formula; space group; functional; theoretical least direct gap [eV]
As₃S₆I; P1̄; r2SCAN+rVV10; 1.64
Hg₄SF₂; Pnn2; DFT-HSE06; 2.04